Computed values

the gas-phase ion-pair formation e⁻ + Pd(MeCp)(allyl) → Pd(allyl)⁺ + MeCp⁻ + e⁻ was studied in r2SCAN-D4//ωB97X-D3(BJ) (remark: not checked against measurements), where its minimum energy thermochemically required for the reaction at 0 K equals 8.02 eV. The reaction S(g) → S(surface) on initially clean Au(100) after adsorption of 5.9 S atoms per nm² (cell area 1.34 nm²) was studied in RPBE//r2SCAN+rVV10 (remark: r2SCAN+rVV10 missed its lab check; a rebuilt layer, which a real surface needn't reach), where its cumulative average reaction energy up to this coverage, starting from zero equals -3.14 eV. Within LAK on r2SCAN geometries, a Zn atom (bonded to 4 O; 3.41 Å from the defect) at an O vacancy (charge +2; the missing O was bonded to 2 Ga and 1 Zn; nearest metals Zn at 2.2 Å, Ga at 2.9 Å, Ga at 3.4 Å, Ga at 3.4 Å and Zn at 3.4 Å) in amorphous GaZnO_x (Ga/Zn = 2/1) (remark: such values missed their lab check; a learned potential made the glass; includes a lasting rearrangement of the glass) is found to have a ⁶⁷Zn quadrupolar coupling constant C_Q of 22.6 MHz. the gas-phase silylation Co(tmeda)Cl2 + SiH2Cl2 → Co(SiHCl2)(tmeda)Cl + HCl (tmeda: tetramethylethylenediamine) was studied in transition-state theory with Eckart tunneling on PW6B95-D3(BJ)//ωB97X-D3(BJ) (remark: not checked against measurements), where its decadic logarithm of the reaction rate constant in cm³ per molecule per second at 100 °C in the high-pressure limit equals -34.2, its decadic logarithm of the reaction rate constant in cm³ per molecule per second at 200 °C in the high-pressure limit equals -30.3, its decadic logarithm of the reaction rate constant in cm³ per molecule per second at 300 °C in the high-pressure limit equals -27.7 and its decadic logarithm of the reaction rate constant in cm³ per molecule per second at 400 °C in the high-pressure limit equals -25.9. Within r2SCAN-D4//ωB97X-D3(BJ), the gas-phase insertion pathway from ReCl5 + SiCl2 to Re(SiCl3)Cl4 (remark: the same calculation in ωB97M-V missed its lab check on transition metals' reaction enthalpies; strong spin-orbit coupling is left out; an atom bridges the metal and another atom in the product) is found to have an enthalpy of reaction at 298 K of -188.9 kJ/mol. gaseous AsMe2(OSiMe3) (name: dimethyl(trimethylsiloxy)arsine) was studied in r2SCAN-D4//ωB97X-D3(BJ) (remark: not checked against measurements), where its vertical ionization potential equals 8.32 eV and its adiabatic ionization potential equals 7.80 eV. Mo–ring bond cleavage in Mo(cyclo[CCHCHCHCHCH])(CO)3* on Mo(110) to give adsorbed Mo(CO)3 and adsorbed cyclo[CCHCHCHCHCH] was studied in harmonic transition-state theory on r2SCAN+rVV10//rev-vdW-DF2 (remark: the same calculation in rev-vdW-DF2 missed its lab check on barriers; an adsorbate's ring lies on the surface, and has nearly left its metal), where its log10 of the rate constant of the forward reaction in s⁻¹ at 200 °C equals 7.3, its log10 of the rate constant of the forward reaction in s⁻¹ at 300 °C equals 8.1 and its log10 of the rate constant of the forward reaction in s⁻¹ at 400 °C equals 8.7. Within r2SCAN on HSE06 geometries, Si on C's site next to interstitial O in 4H-SiC in P63mc (4H polytype, charge +1, spin 1/2, on the quasi-cubic site of C, about C1 symmetry, nucleus: C with 4 Si at 1.89 to 1.91 Å, 2.88 Å from the atom with the most spin) (remark: this charge is never the stable one; in a test radical the isotropic part was over 25% off the all-electron value) is found to have a ¹³C Fermi contact term a of 96.1 MHz and an axial component b of the carbon-13 hyperfine tensor (A∥ = a + 2b) of 14.4 MHz.